Simulation summary

- (100) InRh2Zr2 surface (P4/mbm), film 7.5 angstroms in thickness: PBEsol density of states N(E) averaged over approximately EF ± 0.2 eV 0.683 states/eV per atom
- orthorhombic BMo: AM05 density of states N(E) averaged over approximately EF ± 0.2 eV 0.448 states/eV per atom, mean Fermi speed 5.776 10⁵ m/s